Computed values

crystal	space group	functional	result
Mg3Mn4O7	Immm	r2SCAN+U	average volume of magnesium atoms by Bader partitioning 4.7 Å^3; average volume of manganese atoms by Bader partitioning 9.3 Å^3; average volume of oxygen atoms by Bader partitioning 13.3 Å^3
DyCoC2	No. 38	DFT-r2SCAN	absorptive part of the interband relative permittivity at 0.5 eV 7.7; absorptive part of the interband relative permittivity at 0.75 eV 24; absorptive part of the interband relative permittivity at 1 eV 17; absorptive part of the interband relative permittivity at 1.25 eV 16; absorptive part of the interband relative permittivity at 1.5 eV 13; absorptive part of the interband relative permittivity at 2 eV 11
La2Co2Al	No. 65	DFT-r2SCAN	average volume per atom 22 Å³ per atom
SrAlSiN3	No. 4	DFT-r2SCAN	bulk modulus divided by modulus of rigidity 1.68; longitudinal sound velocity 8.57 km s⁻¹; transverse sound velocity 4.94 km s⁻¹; average speed of sound 5.48 km s⁻¹; θD 708 K; glass limit of κ_lat 1.9 W m⁻¹ K⁻¹
Ru2AlSn	P4/mmm	DFT-r2SCAN	electronic density of states N(EF) with SO coupling 0.34 per eV per atom
Pt2AlCrO8	No. 71	DFT-r2SCAN	mean Cr spin moment together with the spin it induces in its surroundings 1.23 μB
La10Re2Br15	No. 2	r2SCAN+rVV10	minimum La–Re interatomic distance 2.53 Å; minimum La–Br interatomic distance 2.98 Å
C36H42O2	No. 2	r2SCAN+rVV10	mean Bader charge on carbon atoms 0.06 e; mean Bader charge on hydrogen atoms 0.01 e; mean Bader charge on oxygen atoms -1.17 e